Calculated properties

Within r²SCAN+rVV10, tetragonal SrWO$_{4}$ (001) with a full-Heusler Co$_{2}$FeAl (100) overlayer is found to have a closest atomic contact across the interface of 2.04 angstrom and an interface dipole Δ of 0.862 eV. Within r²SCAN+rVV10, B1 MgO (100) with a cubic YPt$_{3}$ (111) overlayer, fit 2 is found to have a closest atomic contact across the interface of 2.31 angstrom and an interface dipole Δ of 1.33 eV. cubic SrS (100) with a tetragonal Nb$_{3}$Si$_{2}$ (100) overlayer was studied in r²SCAN+rVV10, where its closest atomic contact across the interface equals 2.58 angstrom and its interface dipole Δ equals 1.43 eV. Cmcm CaSO4(001) on Fd-3m Si(111) was studied in r²SCAN+rVV10, where its closest atomic contact across the interface equals 1.86 angstrom.